Calculated properties

A Si atom (bonded to C and 3 Cl, and to O of the surface) of intact adsorbed SiMeCl3 on a-Al<sub>2</sub>O<sub>3</sub> with OH coverage of 7.2 nm⁻² (at a coverage of 0.90/nm²) was studied in r2SCAN+rVV10 (remark: one small patch, and a learned potential made the glass; the surface is metastable, as it has a lower form; at best metastable, as a reacted form is lower; a bond of the surface opens), where its Si–C bond length equals 1.85 Å, its shortest Si–Cl bond length equals 2.08 Å, its longest Si–Cl bond length equals 2.36 Å, its bond length between adsorbate Si and surface O equals 1.73 Å and its height above the topmost non-hydrogen atom of the adsorbate-free surface equals 0.9 Å.